Task: estimate the r2SCAN+SOC result for Sc_Hf (6-fold site) in Ti2Ni-type Hf₂Rh (1 in 16) (remark: doubtful: it includes the strain energy of another functional's geometry).
Answer: substitution energy 0.02 eV

Q: What does DFT (PBEsol) give for Cl_I (site 2 of 4) in CdI₃ (space group #5) (1 in 36)?
A: The substitution energy is 0.24 eV.

Task: estimate the optB86b-vdW result for Pt_Bi in rhombohedral BiAlO₃ (space group #161) (1 in 8) (remark: doubtful: it includes the strain energy of another functional's geometry).
Answer: substitution energy 4.31 eV

Q: What does PET-OMAD-S (machine-learned potential) give for Sc_Ta in Ta₂Nb₂Mn (space group #139) (1 in 10)?
A: The substitution energy is 0.55 eV.

Task: estimate the DFT (PBEsol) result for H_N in Ti₂InN MAX phase (1 in 8).
Answer: substitution energy 3.91 eV

Task: estimate the DFT-LDA result for Sb substituting for In in Bi2Te3-type In2Te3 (space group R-3m) (1 in 14) (remark: doubtful: it includes the strain energy of another functional's geometry).
Answer: substitution energy 0.73 eV

Task: estimate the MS-PBEl result for Ga substituting for B in CaNi4B (space group P6/mmm) (1 in 6) (remark: doubtful: it includes the strain energy of another functional's geometry).
Answer: substitution energy 0.95 eV

Q: What does DFT (PBEsol) give for Sn_Ga in Hf₂GaC (space group #160) (1 in 7) (remark: doubtful)?
A: The substitution energy is -0.32 eV.

Q: What does HSE06 hybrid DFT give for P_Te in rock salt GaTe (1 in 16)?
A: The substitution energy is 0.66 eV.

Task: estimate the PET-OMat-S (machine-learned potential) result for Sn substituting for Ga (site 2 of 2) in Sc3In3Ga2N8 (space group P2/m) (1 in 4).
Answer: substitution energy 0.97 eV

Task: estimate the PET-OMat-S (machine-learned potential) result for Zn substituting for Tl (9-fold site) in GdTl9Te6 (space group I4/m) (1 in 18).
Answer: substitution energy 0.69 eV

Q: What does r2SCAN meta-GGA give for Si substituting for Ga in Cr3GaN (space group R-3m) (1 in 7)?
A: The substitution energy is -0.28 eV.